First-principles data

- antipolar o-Hf<sub>0.5</sub>Zr<sub>0.5</sub>O<sub>2</sub> (100) film (Pbca, freestanding, 6 cation layers thick), indexed using lattice parameters 10.0, 5.2 and 5.1 Å, alternating planes of hafnium and zirconium, uptake of 1 HCl per 27 Å² cell on each face: HSE06 on r2SCAN+rVV10 geometries (remark: not checked against measurements; sensitive to the arrangement of H; the k-mesh can miss a band edge) ionisation energy I (mean of top and bottom faces) 8.35 eV, EA (average of both surfaces) 3.37 eV, computed bandgap energy (counting any surface states) 4.98 eV
- antipolar o-HfO<sub>2</sub> (010) film (Pbca, freestanding, 6 cation layers thick), hkl in the 10.0 × 5.2 × 5.0 Å cell setting, 2 HF/50 Å² adsorbed on each face: one-shot HSE06 on r2SCAN+rVV10 orbitals and geometries (remark: this method missed its lab check; sensitive to the arrangement of H; the k-mesh can miss a band edge) mean bulk-based ionization potential (IP) of the top and bottom surfaces 8.61 eV
- freestanding ZrO<sub>2</sub> membrane with (011) faces and 8 cation layers, derived from the polar oIII polymorph (Pca2_1), P ∥ c, 3 × (O → NH) per face, 38 Å² cell: HSE06 on r2SCAN+rVV10 geometries (remark: not checked against measurements; sensitive to the arrangement of H; the k-mesh can miss a band edge) IE of the P⁻ face 5.15 eV, electron affinity χ of the negatively poled surface 1.35 eV